DFT results

We ran PBEsol on the (110) facet of Mo$_5$Ta$_4$Ti (P4/mmm) (film thickness 4.5 Å) (remark: doubtful) and found that its DOS near E$_F$ (about ±0.2 eV) is 1.491 states/eV per atom. When Fe5CoNi4 (P4/m) is calculated with r²SCAN+rVV10, the DOS near E$_F$ (about ±0.2 eV) is 0.739 states/eV per atom, the spin polarization P close to the Fermi level is -65.50 % and the largest on-site spin moment is 3.001 μ_B. When the (100) facet of BaGaPt (P4/nmm) (film thickness 11.6 Å) is calculated with HSE06, the DOS near E$_F$ (about ±0.2 eV) is 0.559 states/eV per atom. When Al$_5$NbTi$_2$ (I4/mmm) is calculated with HSE06, the DOS near E$_F$ (about ±0.2 eV) is 0.428 states/eV per atom. We ran HSE12 on the (110) facet of FeGaMn$_2$ (Fm$\bar{3}$m) (film thickness 4.1 Å) and found that its DOS near E$_F$ (about ±0.2 eV) is 0.189 states/eV per atom, its spin polarization P close to the Fermi level is 89.06 % and its largest on-site spin moment is 4.005 μ_B. We ran LDA on the (110) facet of CsCl-type AgSc (film thickness 14.4 Å) and found that its DOS near E$_F$ (about ±0.2 eV) is 1.054 states/eV per atom. When a (10-10) film of Mg3Sc3Pd2Au (about 12 Å thick (on the ordered crystal's own axes)) is calculated with GAM, the DOS near E$_F$ (about ±0.2 eV) is 0.927 states/eV per atom. When the (11$\bar{2}$0) facet of AuGa$_3$Sc$_2$ (P3m1) (film thickness 6.5 Å) is calculated with r²SCAN+SOC, the DOS near E$_F$ (about ±0.2 eV) is 0.716 states/eV per atom. When the (100) surface of Au4Cu4In (I4/m) (8.0 Å film) is calculated with r2SCAN (remark: doubtful), the DOS near E$_F$ (about ±0.2 eV) is 0.291 states/eV per atom. We ran HSE06 on the (001) surface of Co4AgSe8 (F-43m) (5.0 Å film) and found that its DOS near E$_F$ (about ±0.2 eV) is 0.459 states/eV per atom. When D022 NbAl3 (I4/mmm) is calculated with TM, the DOS near E$_F$ (about ±0.2 eV) is 0.156 states/eV per atom and the mean carrier speed at the Fermi energy is 2.916 10⁵ m/s. We ran r2SCAN on the (100) facet of AuInPd$_4$ (C2/m) (film thickness 8.4 Å) and found that its DOS near E$_F$ (about ±0.2 eV) is 0.598 states/eV per atom.